{"formula": "GaN (P63mc) with Sn on 2.78% of the N sites (1.2×10²¹ cm⁻³)", "case": "periodic array of neutral dopants, at the undoped r2SCAN lattice, no spin-orbit coupling", "xc": "LAK on r²SCAN geometries", "remark": "not checked against measurements; one dopant per cell can't show mixed charge states", "number of free carriers per dopant in the host's bands": 0.00}
{"formula": "bare Pt(111)", "case": "N atom (in C6H18HfN3; bonded to 2 C and Hf, and to Pt of the surface) of the adsorbed product of the step Hf(NMe2)4 → Hf(NMe2)3* + NMe2*, coverage 0.94 per nm²", "xc": "PBEsol ΔSCF on r²SCAN+rVV10 geometries", "remark": "not checked against measurements; the program warned about the relaxation's electronic state; the product may have lower forms", "core-level N 1s binding-energy shift (relative to N bonded to 2 C and Hf in gaseous Hf(NMe2)4, after adding the adsorbate-free surface's work function) [eV]": 1.21}